Calculated properties

the product complex for the gas-phase ligand-exchange reaction AlCl₃ + Al(CH₃)₃ → Al(CH₃)Cl₂ + Al(CH₃)₂Cl (singlet) was studied in ωB97X-D3(BJ), where its Al-Cl internuclear distance for the bond broken in going from reactants to products equals 2.27 angstrom, its MBO(Al–Cl) for the bond broken during the reaction equals 0.69, its Al-C internuclear distance for the bond broken in going from reactants to products equals 4.35 angstrom, its MBO(Al–C) for the bond broken during the reaction equals 0.00, its r_Al–C (bond formed during the reaction) equals 1.93 angstrom and its Mayer bond order of the Al–C bond formed in the reaction equals 1.15.
The reaction O-H* + MoCl5 → O-MoCl4* + HCl at a full inhibitor layer of acetic acid (bound by AcOH + OH* → C2H3O2* + H2O; 6.7 per nm²), less one molecule per cell, on OH-terminated amorphous HfO₂ (6.7 OH nm⁻²) (1.19 nm² cell, gas at 10 Pa) was studied in transition-state theory on rev-vdW-DF2//r²SCAN+rVV10 (remark: not checked against measurements; a surface atom is drawn up, over an unknown barrier; from a constrained structure, not a true saddle; one patch of a glass that a learned potential made; other bonds change too; with estimated vibrations), where its common logarithm of the rate coefficient for the reverse process (per second) at 400 °C equals -10.0.
An antimony substitutional in cubic diamond (C) (charge +1, no free-carrier scattering, 1e20 defects/cm³) was studied in PBEsol (partly with r²SCAN force constants) + T-matrix and Boltzmann transport (remark: the same calculation in r2SCAN missed its lab check on dopants that give free carriers; from a small supercell, whose images affect the defect strongly), where its phonon thermal conductivity kph at 300 K for a Casimir length of 20 nm equals 63.3 W/m·K, its phonon thermal conductivity kph at 300 K for a Casimir length of 100 nm equals 167 W/m·K and its phonon thermal conductivity kph at 300 K for a Casimir length of 1000 nm equals 296 W/m·K.
Within r²SCAN+rVV10, the reaction Si-N + HCl → Si-Cl + H-N of one molecule with one Si-N bond in a-SiOCN containing 11 at.% H (Si₄₀O₄₀N₁₈C₁₀H₁₄ cell) (at one 1.81 Å bond picked as typical, with the attacked Si bonded to 2 O and 2 N, and the leaving N to 3 Si at angles of 106° and 127° to the bond, at the transition state) (remark: the glass is a bond-switching model) is found to have a Si···N separation of the attacked centre and the leaving atom of 2.15 angstrom, a d(Si–Cl) between the attacked atom and the Cl from the molecule of 2.52 angstrom, a Cl(molecule)–H(transferred) distance of 1.81 angstrom and a distance between the leaving N and the transferred H of 1.07 angstrom.
anatase-phase TiO₂ in which 4 Ga and 4 Ta replace Ti atoms in a cell of 8 formula units (lowest arrangement found, stress-free, space group P2/c) was studied in DD-PBE0 on r²SCAN+rVV10 geometries (remark: not checked against measurements), where its calculated band gap equals 5.66 eV.
Within LAK on r²SCAN geometries, a Zn atom (bonded to 4 O at 1.91 to 2.03 Å) in InGaZnO₄ with an amorphous structure (defect-free, quenched sample 3) (remark: such values missed their lab check; a learned potential made the glass) is found to have a QCC C_Q for Zn-67 of 17.4 MHz.
TiI4 adsorbed on Si(100)-(2×1), with one H on each dimer atom (coverage 0.85 per nm², intact) was studied in HSE06-D3//r²SCAN+rVV10 (remark: not checked against measurements), where its E_ads (negative for stable adsorption) equals -0.81 eV.
the isolated neutral Si–Hf diatomic system (lowest electronic state found, spin-unrestricted) was studied in scalar-relativistic ωB97M-V (remark: unlike r2SCAN's), where its difference between the numbers of majority- and minority-spin electrons at 0.5 Å equals 2, its difference between the numbers of majority- and minority-spin electrons at 1.3 Å equals 0.00, its difference between the numbers of majority- and minority-spin electrons at 1.6 Å equals 0.00 and its difference between the numbers of majority- and minority-spin electrons at 2.2 Å equals 2.